Calculated properties

* orthorhombic Cs2P2Se6 in Immm, no. 71: PBE0 band gap by PBE0 2.50 eV
* delafossite YCuO2 in R-3m, no. 166: PBE0 band gap by PBE0 4.64 eV; vs experiment: YCuO2 (phase not stated): optical gap = 3.5 eV
* A-type Y2O3 in P-3m1: PBE0 band gap by PBE0 6.49 eV; vs experiment: Y2O3 (cubic, Ia-3): band gap = 5.6 eV
* KGaGe2O6 in C2221: PBE0 band gap by PBE0 5.89 eV